BOC(CH3)(CHC(CH3)(O)) adsorbed on the Rh(100) surface | r2SCAN+rVV10//rev-vdW-DF2 (remark: the same calculation in rev-vdW-DF2 missed its lab check) | formation energy (against BH3(g), H2O(g), CH4(g) and H2(g)) 1.41 eV
atomic H adsorbed on Al/Co-terminated CoAl(110) precovered with 6.6 CH3 per nm², 0.91 nm² cell | RPBE//rev-vdW-DF2 (remark: the same calculation in rev-vdW-DF2 missed its lab check on clean surfaces) | formation energy (against H2(g)) -0.36 eV | change in adsorption energy from the clean surface (positive if weaker) 0.24 eV
atomic H adsorbed on Al/Ni-terminated NiAl(110) precovered with 4.9 Al(CH3) per nm², lateral cell area: 1.64 nm² | r2SCAN+rVV10//rev-vdW-DF2 (remark: the same calculation in rev-vdW-DF2 missed its lab check on clean surfaces) | formation energy (against H2(g)) -0.32 eV
atomic H adsorbed on Al/Rh-terminated RhAl(110) precovered with 4.0 Al(CH3) per nm², 1.01 nm² cell | r2SCAN+rVV10//rev-vdW-DF2 (remark: the same calculation in rev-vdW-DF2 missed its lab check on clean surfaces) | formation energy (against H2(g)) -0.56 eV | change in adsorption energy from the clean surface (positive if weaker) 0.05 eV
V_O defect in the interface region of Al2SiO5 on GaN(0001), 4.0 Å into the amorphous Al2SiO5 from interface 1, the Ga face, (0001), of GaN against Al2SiO5, at a site bonded to 2 Al + 1 Si, Fermi level at the VBM of GaN, against O2 molecules | r2SCAN (remark: one site in one model; a nearby site is lower; a lower state of another sort isn't counted; not checked against measurements) | formation energy (charge 0) 6.18 eV
SiH2CH3 adsorbed on Si-terminated NbSi2(10-12) precovered with 7.8 CH3 per nm², 1.53 nm² cell | optB88-vdW//rev-vdW-DF2 (remark: the same calculation in rev-vdW-DF2 missed its lab check on clean surfaces; the surface itself rearranges; the layer rearranges into a higher form than its reference, and a lower one may exist; an adsorbed state may be short-lived; may include a further rebuilding of the surface) | formation energy (against CH4(g), SiH4(g) and H2(g)) 0.44 eV | change in adsorption energy from the clean surface (positive if weaker) 1.08 eV
N on O's site near the interface of amorphous HfO2 on amorphous InGaZn4O7, 2.8 Å into the amorphous HfO2 from interface 2, at a site bonded to 3 Hf + 1 Zn, Fermi level at the VBM of amorphous InGaZn4O7, against N2 molecules and O2 molecules | HISS (remark: one site in one model; includes a wider rearrangement of the stack; not converged with the cell's size; not checked against measurements) | formation energy (charge +5) -7.14 eV | formation energy (charge +4) -4.91 eV | formation energy (charge +1) 2.43 eV
F on O's site in amorphous Ga-Zn oxide (Ga:Zn = 1:2), at an O site originally bonded to Ga at 1.83 Å, Ga at 1.85 Å, Zn at 1.99 Å, Fermi level at the conduction band minimum, against ½F2 and ½O2 | r2SCAN (remark: a learned potential made the glass; not checked against measurements; one site in one model; includes a lasting rearrangement of the glass) | formation energy (charge +1) -0.41 eV
C2H5 on Mo(110) in the presence of preadsorbed EtCp (2.3 ligands/nm²), lateral cell area: 1.75 nm² | r2SCAN+rVV10//rev-vdW-DF2 (remark: the same calculation in rev-vdW-DF2 missed its lab check on clean surfaces) | formation energy (against CH4(g) and H2(g)) 0.92 eV
silicon vacancy (V_Si) in the vicinity of the Si(001)-Si3N4 interface, Si side of interface 1, depth 3.8 Å, site with 4 Si neighbors, E_F = E_VBM of Si, Si reference | HISS (remark: one site in one model; the defect moves or rebonds away from this site; includes a wider rearrangement of the stack; the carrier is trapped on other atoms nearby; not converged with the cell's size; not checked against measurements) | formation energy (charge 0) 3.15 eV
Cp adsorbed on Ir(211) precovered with 5.5 O per nm², lateral cell area: 1.09 nm² | optB88-vdW//rev-vdW-DF2 (remark: the same calculation in rev-vdW-DF2 missed its lab check on clean surfaces) | formation energy (against CH4(g) and H2(g)) 4.37 eV | change in adsorption energy from the clean surface (positive if weaker) 1.10 eV
interstitial O near the interfaces of Hf0.5Zr0.5O2 over SiO2 on Si(001), 0.9 Å into the amorphous SiO2 from interface 1, the upper (001) face of Si against SiO2, bonded to 2 Si at charge +1, bonded to 2 Si at charge -2, Fermi level at the VBM of Si, against O2 molecules | r2SCAN (remark: one site in one model; its rebonding leaves an atom further out short of a bond; the defect moves or rebonds away from this site; not converged with the cell's size; not checked against measurements) | formation energy (charge 0) -1.63 eV | formation energy (charge -1) -1.05 eV
SiH2I on CoSi(100) with mixed Co/Si termination and a Me-amd precoverage of 3.2 per nm², 1.56 nm² cell, Me-amd: N,N'-dimethylacetamidinate | rev-vdW-DF2 (remark: this method missed its lab check on clean surfaces; the layer has a lower arrangement that the search missed) | formation energy (against SiH4(g), HI(g) and H2(g)) -1.53 eV
adsorbed TaCl on Si-terminated TaSi2(10-12) carrying 5.2 pre-adsorbed Cl per nm², lateral cell area: 1.53 nm² | RPBE//rev-vdW-DF2 (remark: the same calculation in rev-vdW-DF2 missed its lab check on clean surfaces; the layer rearranges into a higher form than its reference, and a lower one may exist) | formation energy (against Ta(s), HCl(g) and H2(g)) -1.28 eV | change in adsorption energy from the clean surface (positive if weaker) 0.34 eV
S on Si's site near the interface of pseudomorphic Si0.75Ge0.25 on Si(001), 2.1 Å into the Si from interface 1, at a site bonded to 4 Si, Fermi level at the VBM of Si0.75Ge0.25, against orthorhombic S8 and Si | HISS (remark: one site in one model; not checked against measurements) | formation energy (charge +2) 0.56 eV | formation energy (charge +1) 0.90 eV | formation energy (charge 0) 1.92 eV
vacant Si site near the interface of SiO2 on 4H-SiC(1-100), 1.9 Å into the 4H-SiC from interface 1, at a site bonded to 4 C, Fermi level at the VBM of 4H-SiC, against Si | r2SCAN (remark: one site in one model; the defect moves or rebonds away from this site; its rebonding leaves an atom further out short of a bond; not checked against measurements) | formation energy (charge +2) 4.53 eV | formation energy (charge +1) 5.21 eV